First-principles data

At the PBEsol level, rock-salt magnesium sulphide (uniaxial strain ∥ [001]: -0.5%) shows an energy difference ΔE with respect to the unstrained lattice of 0.191 meV/atom and a stress along the uniaxial loading direction (positive for tension) of -0.702 GPa.
According to HSE06, the potassium lanthanum chromium oxide KLaCrO$_{3}$ in No. 5 ((001) biaxial strain, ε = +1.6%) has a total magnetic moment per atom of 0.00 μ_B/atom.